DFT results

According to RPA@r²SCAN, Nb2TaV2Al in C2/m has a ΔH$_{mix}$ relative to Nb$_{2}$V$_{3}$Al (R$\bar{3}$m) and Nb$_{2}$Ta$_{3}$Al (R$\bar{3}$m) of -3.811 meV atom⁻¹.